Ba₅Zr₂P₃ (P6̄m2, no. 187) / DFT (r2SCAN) (remark: the magnetic order is undecided) / maximum atomic magnetic moment μ_max: 0.26 μ_B / saturation magnetization: 0.02 T / magnitude of the spin polarization at the Fermi level: 17 % / lowest energy among non-FM spin configurations, referenced to FM: 1 meV per magnetic atom